DFT (r2SCAN) run on zincblende gallium monoarsenide, diffusion of gallium-site zirconium via gallium vacancies, path: the lowest for long-range travel, charge -2 (remark: a rival form or path lies close; this method missed its lab check) finished: migration barrier at a hydrostatic volume change of -1.5% = 2.097 eV, migration barrier at a hydrostatic volume change of +1.5% = 1.980 eV, migration barrier at -2% biaxial strain in the (001) plane in the most favourable orientation = 2.101 eV, migration barrier at +2% biaxial strain in the (001) plane in the most favourable orientation = 1.873 eV, migration barrier at -1% strain under uniaxial stress along [110] in the most favourable orientation = 2.050 eV, migration barrier at +1% strain under uniaxial stress along [110] in the most favourable orientation = 1.991 eV
DFT-PBEsol run on t-ZrO2:Y (P42/nmc) with 6.25% Y on the cation sublattice and 1.56% charge-compensating V_O on the O sublattice, clamped to the polar phase's (111) plane at +2% biaxial strain, in its own lowest orientation, one quasi-random Zr30Y2O63 cell (remark: not checked against measurements; the tetragonal cell is distorted, and is tetragonal only on average) finished: mean optical permittivity = 5.41